Computed values

## CdCo2O3 (P3m1)
RPA@r2SCAN results
remark: not the ground state
ΔE_f: -1.0 eV/atom

## Z-phase TaCrN (P4/nmm), (100) in-plane biaxial strain of +1%
HSE06 hybrid DFT results
volume: 11 A^3/atom

## CaFI (P4/nmm)
AK13 results
calculated band gap E_g: 5.2 eV

## Sr2SiSe5 (Cm)
HISS results
calculated band gap E_g: 2.2 eV

## HgZn4STe4 (R3m)
PET-MAD-S 1.6 (machine-learned potential) results
c44: 19.91 GPa
Poisson's ratio ν_H in the Hill approximation: 0.305
polycrystalline longitudinal sound velocity: 3.581 km/s
transverse sound velocity v_t of the polycrystalline aggregate: 1.895 km/s
θ_D from the mean sound velocity: 207.8 K

## Ba₃SrO₄ (Pm-3m)
optB88-vdW results
calculated band gap E_g: 2.2 eV

## WMoRhPt (Pmmm)
HSE06 hybrid DFT results
lowest optical phonon frequency at Γ (imaginary shown as negative): 107.5 cm⁻¹

## Y₃Cu₃SiGe₂ (P-62m)
PET-OMat-S (machine-learned potential) results
ΔE_f: -0.6 eV/atom

## Ta₂WCN₂ (Pm)
AM05 results
D(E) averaged from about 0.2 eV below to about 0.2 eV above E_F: 0.148 states/eV per atom

## TiCu2Sb (P4/mmm)
HSE06 hybrid DFT results
ΔE_f: -0.2 eV/atom

## HfRuIrAl (F-43m)
DFT (PBEsol) results
lowest optical phonon frequency at Γ (imaginary shown as negative): 173.5 cm⁻¹

## Mg2HgZn5S8 (P3m1)
HSE06 hybrid DFT results
lattice parameter along the a axis: 3.912 angstrom
unit-cell edge length c: 25.75 angstrom
volumetric mass density: 4.051 g/cm³
avg. NN distance r_NN: 2.377 angstrom

## InGa₂Al₂P₅ (R3m)
PET-OMat-S (machine-learned potential) results
Voigt–Reuss–Hill shear modulus: 43.56 GPa
E_VRH: 109.3 GPa
c11: 137.8 GPa
c12: 44.65 GPa
c13: 36.91 GPa
c33: 154.6 GPa

## NaSr2LaSe4 (P2/m), -1.5% biaxial strain in the (001) plane, other dimensions held
r2SCAN meta-GGA results
avg. NN distance r_NN: 3.010 angstrom
shortest Se–neighbor distance in the first coordination shell: 2.975 angstrom
first-shell Se bond distance (max.): 3.119 angstrom

## WC-type NbN (P-6m2), shear strain of +1.2% between the [11-20] and [0001] directions
SOGGA results
remark: without LO-TO splitting
highest-frequency Γ mode without LO–TO splitting: 564 cm⁻¹

## WTiMo2Te8 (Pmm2), at 2 GPa
r2SCAN+rVV10 results
lowest optical phonon frequency at Γ (imaginary shown as negative): 29.45 cm⁻¹